DFT results

Calculations on rhombohedral Au2PtBa3Sb3 (space group R32, rhombohedral) with PET-OMat-S (machine-learned potential) yield a softest optical mode frequency at q = 0 (negative if unstable) of 43.10 1/cm.
Calculations on monoclinic zirconium titanate (ZrTiO4) (space group Pc, monoclinic) with PET-OMat-S (machine-learned potential) yield a softest optical mode frequency at q = 0 (negative if unstable) of 124.5 1/cm.
Calculations on hexagonal ScCaKF6 (space group P-6, hexagonal) with r2SCAN yield a softest optical mode frequency at q = 0 (negative if unstable) of 81.81 1/cm, an ε_∞ (isotropic average) of 2.460, an orientationally averaged refractive index in the long-wavelength limit of 1.569 and an optical birefringence (extraordinary minus ordinary) of 0.034.
With PET-OMat-S (machine-learned potential), we obtain for VSe (space group P-6m2) a softest optical mode frequency at q = 0 (negative if unstable) of 243.4 1/cm.